DFT results

bare Ir(111), surface Ir atom (bonded to 9 Ir, and to Mg of the adsorbate; level with the adsorbate-free surface's top heavy atom; one of 2 alike) beside intact adsorbed MgCp2, coverage 0.98 per nm² by RPBE ΔSCF on r²SCAN+rVV10 geometries (remark: its lab check passed, but had no case like this; partly dissociated, with a bond stretched by over 18%) → Ir 4f7/2 BE (vs. EF, one-point calibration to experiment) 60.27 eV, Ir 4f7/2 core-level shift with respect to the substrate line -0.54 eV